According to binary-encounter-Bethe (BEB) theory on G0W0 levels//ωB97X-D3(BJ), gaseous SnCl3(SMe) (name: trichloro(methanethiolato)tin) (remark: this method missed its lab check) has a peak total electron-impact ionization cross section of 20.3 Å².